DFT results

the reaction SiH4* → SiH3* + H* on Si-terminated CoSi2(111) precovered with 2.7 Me-amd per nm², 1.49 nm² cell, Me-amd: N,N'-dimethylacetamidinate | harmonic transition-state theory on r²SCAN+rVV10//rev-vdW-DF2 (remark: the same calculation in rev-vdW-DF2 missed its lab check on clean surfaces' barriers; the layer rearranges into a lower form than its reference; the layer has a lower arrangement that the search missed; counts from the reactant's rearranged layer) | log10 of the forward rate constant in s⁻¹ at 200 °C: 7.1 | log10 of the forward rate constant in s⁻¹ at 300 °C: 7.9 | log10 of the forward rate constant in s⁻¹ at 400 °C: 8.4 | log10 of the reverse rate coefficient in s⁻¹ per surface site at 300 °C, for unit coverages of the reacting species: -0.8
elementary step TiI₄* → TiI₃* + I* on the Al termination of Al₃Ti(110) at 17.9 nm⁻² Ti precoverage, supercell area of 1.4 nm² | harmonic transition-state theory on RPBE//rev-vdW-DF2 (remark: the program warned about an electronic state; it may split as it lands; may be too fast, as any rise to the separated fragments isn't counted) | log10 of the forward rate constant in s⁻¹ at 200 °C: 12.2 | log10 of the forward rate constant in s⁻¹ at 300 °C: 12.3 | log10 of the forward rate constant in s⁻¹ at 400 °C: 12.3
reaction AlCl3* → AlCl2* + Cl* on Al-terminated θ-CuAl2(001) precovered with 1.1 iPr-amd per nm², 1.83 nm² cell, iPr-amd: N,N'-diisopropylacetamidinate | harmonic transition-state theory on rev-vdW-DF2 (remark: this method missed its lab check on clean surfaces' barriers; may be too fast, as any rise to the separated fragments isn't counted) | log10 of the forward rate constant in s⁻¹ at 200 °C: 9.8 | log10 of the forward rate constant in s⁻¹ at 300 °C: 10.3 | log10 of the forward rate constant in s⁻¹ at 400 °C: 10.7 | log10 of the reactive sticking coefficient at 300 °C, neglecting site blocking by the layer: 0.0
the reaction WOCl4* → WOCl3* + Cl* on Si-terminated tetragonal WSi2(112) precovered with 5.6 I per nm², 1.24 nm² cell | harmonic transition-state theory on rev-vdW-DF2 (remark: this method missed its lab check on clean surfaces' barriers; the surface itself rearranges; the layer rearranges into a higher form than its reference, and a lower one may exist; the layer has a lower arrangement that the search missed; the barrier may be too high, as the path starts above the reactants' lowest state; the saddle has no imaginary mode on a rigid slab; may include a further rebuilding of the surface; may be too fast, as any rise to the separated fragments isn't counted) | log10 of the forward rate constant in s⁻¹ at 200 °C: 3.5 | log10 of the forward rate constant in s⁻¹ at 300 °C: 5.0 | log10 of the forward rate constant in s⁻¹ at 400 °C: 6.1